When the (001) facet of tolovkite (IrSbS) (6.0-Å-thick slab) is calculated with r²SCAN, the calculated electronic band gap is 0.56 eV. We ran evGW@r²SCAN on RbSe3 (P-1) and found that its calculated electronic band gap is 2.86 eV. We ran HSEsol on the La8Zn (110) surface (I4/mmm, #139) (15.1-Å-thick slab) and found that its calculated electronic band gap is 0.00 eV. When AlSb (F-43m) is measured, the band gap is 1.63 eV (300 K, bulk). When AlSb (F-43m, #216) is calculated with HSE, the calculated electronic band gap is 1.77 eV. When Cd3MgS4 (Cm, #8) is calculated with evGW0@PBEsol, the calculated electronic band gap is 2.35 eV. When the LaRuGe (100) surface (P4/nmm, #129) (12.9-Å-thick slab) is calculated with HSE, the calculated electronic band gap is 0.00 eV. When the (110) surface of NbW2Ge2Si4 (I4mm) (4.6 Å film) is calculated with GGA-PBEsol, the calculated electronic band gap is 0.00 eV. When the RuIr (001) surface (Pmma, #51) (18.8-Å-thick slab) is calculated with r²SCAN, the calculated electronic band gap is 0.00 eV. When the Au4ZnGe (010) surface (Fddd, #70) (4.5-Å-thick slab) is calculated with HSEsol, the calculated electronic band gap is 0.00 eV. We ran evGW0@r²SCAN on Al4InP3Sb2 (Imm2, #44) and found that its calculated electronic band gap is 1.54 eV. When BaSr8Ca4 (I4/m, #87) is calculated with HSE, the calculated electronic band gap is 0.00 eV. We ran HSEsol on KHBr2 (P63/mmc, #194) and found that its calculated electronic band gap is 5.58 eV. We ran HSE on the MgCoGa2 (010) surface (P21/c, #14) (10.7-Å-thick slab) and found that its calculated electronic band gap is 0.00 eV. When the SrAu3 (11-20) surface (R-3m, #166) (11.7-Å-thick slab) is calculated with WC, the calculated electronic band gap is 0.00 eV. We ran LDA on the SrCaNCl (11-20) surface (R3m, #160) (11.2-Å-thick slab) and found that its calculated electronic band gap is 1.14 eV. We ran r²SCAN+D3(BJ) on the TiTa5 (100) surface (P21/m, #11) (10.7-Å-thick slab) and found that its calculated electronic band gap is 0.00 eV. We ran HISS on the Co3Ni2Si5 (110) surface (P4/mmm, #123) (5.9-Å-thick slab) and found that its calculated electronic band gap is 0.00 eV. When the Sr7Ca3 (100) surface (P-1, #2) (11.1-Å-thick slab) is calculated with optB88-vdW, the calculated electronic band gap is 0.00 eV. We ran GGA-PBEsol on a sheet of TaSn2S6 (C2/m) (1 layer) and found that its calculated electronic band gap is 0.00 eV. When the TiMo3 (010) surface (Cmmm, #65) (9.0-Å-thick slab) is calculated with r²SCAN, the calculated electronic band gap is 0.00 eV. We ran HSE on a (110) slab of InGaAs2 (thickness of about 8 Å, with substitution of the outermost As by P) and found that its calculated electronic band gap is 1.78 eV. We ran HSE on the TaNbMoCr (110) surface (F-43m, #216) (8.9-Å-thick slab) and found that its calculated electronic band gap is 0.00 eV. When Pd4Fe7PtCo4Ni4 (I4mm) is calculated with r²SCAN, the calculated electronic band gap is 0.00 eV. When an atomically thin sheet of WSnS2Te2 (Cm, #8) (3L) is calculated with optB88-vdW, the calculated electronic band gap is 0.00 eV.